Simulation summary

NbAuIn2 in P4/mmm, lattice parameters set to NbCuIn2 values | r2SCAN meta-GGA | calculated bandgap energy: 0.00 eV
Ti3S2Se3Te in P3m1, applied [11-20]–[1-100] shear of +5.4% | r2SCAN+rVV10 | calculated bandgap energy: 0.00 eV
In5NP3As in Imm2, under uniaxial strain of -3% in the [100] direction | HISS+SOC | calculated bandgap energy: 0.68 eV
MgSeO4 in I-4, (001) plane strained biaxially by +0.75% | GGA-PBEsol | calculated bandgap energy: 4.18 eV
NaIn3Sb2Te2 in P-4m2 | r2SCAN meta-GGA | calculated bandgap energy: 0.48 eV
ScZrCu6 in P4/mmm | HSE06 hybrid DFT | calculated bandgap energy: 0.00 eV
SnSe in Fmm2, at 2 GPa | r2SCAN+rVV10 | calculated bandgap energy: 0.00 eV; vs expt.: SnSe (orthorhombic distorted rocksalt) at ambient pressure: band gap 0.9 eV
In2SeI4 in I4/mmm | DD-RSH-CAM | calculated bandgap energy: 1.66 eV
PtIr in Pmmn | rMS-RPBEl | calculated bandgap energy: 0.00 eV
In4BiN3 in P-43m | r2SCAN+D4 | calculated bandgap energy: 0.00 eV
KLiAl2Si2 in P4mm | HSE06 hybrid DFT | calculated bandgap energy: 0.00 eV
HgS in P42/mnm | r2SCAN+D3(BJ)-ATM | calculated bandgap energy: 0.00 eV; vs expt.: HgS (trigonal): band gap 2.0 eV (approximate value)